DFT results

4H-SiC, Cl_{C}–Sc_{Si} pair, 4H polytype, charge -1, C1 symmetry, atom: the defect's Cl, with 3 Si and 1 Sc as neighbours; PBEsol at r²SCAN's lattice; Einstein frequency along the stiffest axis (all other atoms fixed): 341 1/cm
interfacial diffusion of S at the Ir(111)/α-quartz SiO2(0001) coincidence interface with O termination, matched at 13:4 surface cells, rotated by 13.9°, SiO2 strained by -0.4% and -0.4%; GGA-PBEsol (remark: the same calculation in r2SCAN missed its lab check; an idealized interface); migration barrier of the S_Ir–V_Ir complex in the [-101] direction: 2.75 eV; migration barrier of the S_Ir–V_Ir complex in the [1-21] direction: 2.75 eV; S interstitial(cy) migration barrier along [-101]: 1.35 eV; S interstitial(cy) migration barrier along [1-21]: 1.35 eV